{"compound": "zinc-blende InP", "space_group": "F-43m", "system": "(110) slab, film 4.2 angstroms in thickness", "method": "DFT (PBE)", "mean distance to the nearest neighbour [Å]": 2.507, "distance between the film's outermost nuclei [Å]": 2.575, "shortest distance between two atoms [Å]": 2.507}
{"compound": "SrBaS2O6", "space_group": "Pm", "system": "Bi-for-S substitution (site 2 of 2), Bi doping level: 25%", "method": "RPBE", "computed widest gap near the Fermi level [eV]": 3.814, "computed gap between filled and empty levels [eV]": 0.000}
{"compound": "TaAlO4", "space_group": "C2/m", "method": "DFT (PBEsol)", "bulk modulus [GPa]": 193}
{"compound": "MgSiN2", "space_group": "R3m", "system": "O-for-N substitution (3-fold site), substituted fraction x = 1/14", "method": "DFT (r2SCAN)", "net spin moment of the cell [μB]": 1, "largest spin moment on one atom [μB]": 0.210}
{"compound": "chalcopyrite MgSiAs2", "space_group": "I-42d", "system": "(110) slab, film 10.5 angstroms in thickness", "method": "DFT (LDA)", "surface energy [J/m2]": 0.80}
{"compound": "ZnMg7O8", "space_group": "C2/m", "system": "neutral interstitial O, 32-atom supercell", "method": "DFT (PBE)", "largest shift of a host atom [Å]": 0.648}
{"compound": "Cd2SSe", "space_group": "P3m1", "system": "(11-20) slab, film 6.3 angstroms in thickness", "method": "HSE06@PBE", "electron affinity [eV]": 3.79}
{"compound": "BiSbS2I2", "space_group": "Pmc2_1", "system": "Sn-for-Bi substitution, substituted fraction x = 1/4", "method": "PBE+D3(BJ)", "substitution energy [eV]": 0.54}